Calculated properties

Task: estimate the DFT-r2SCAN result for Ag2InGaSe4 (I-4).
Answer: electronic dielectric permittivity εel (r2SCAN meta-GGA) 8.03